Crystal & Case & Method & Remark & Adsorption energy for molecular (undissociated) adsorption, negative if favourable [eV] \\
\hline
non-crystalline SiO2 with 4.1 surface OH groups per square nanometer & bis(cyclopentadienyl)ruthenium adsorbed on a full inhibitor layer of acetic acid (bound by AcOH + OH* → C2H3O2* + H2O; 3.4 per nm²), less one molecule per cell,, surface cell area 1.45 nm² & HSE06-D3(BJ)//r2SCAN+rVV10 & not checked against measurements; one patch of a glass that a learned potential made; the slab has a lower form & -0.69 \\